crystal; space group; system; functional; remark; result
In6AlN2As5; Cm; -; r2SCAN meta-GGA; -; mean distance from the N site to its 4 nearest neighbours 2.252 Å
tetragonal CsRbSn2Br6; P4/mmm; -; PBE+D3(BJ); doubtful: it includes the strain energy of another functional's geometry; energy of formation -1.40 eV per atom
monoclinic Si5GeN8; Pm; -1.2% axial strain in the [010] direction; DFT-LDA; -; mean electron mass 0.72 electron masses
monoclinic CoPt3Ge4; Pm; (001) plane strained biaxially by +0.75%; GGA-PBE; -; "lattice constant a 5.651 Å; lattice constant b 3.709 Å; lattice constant c 6.112 Å; density 12.12 g/cm³; mean distance to the nearest neighbour 2.458 Å; shortest distance from Ge to its first shell of neighbours 2.422 Å"
tetragonal Pb2BiAsO6; P4/mmm; -; MACE-MPA-0 (machine-learned potential); without LO-TO splitting; top optical phonon 560 cm⁻¹
orthorhombic WMoSTe2Se; Pmn2_1; -; PBE+D3(BJ); -; hole mass (harmonic mean over directions) 1.116 m_e
trigonal In5YN6; P31m; -; SCAN; doubtful; hole mass (harmonic mean over directions) 0.379 m_e
PbZrO3; Amm2; -; PET-MAD-S 1.6 (machine-learned potential); without LO-TO splitting; top optical phonon 557 cm⁻¹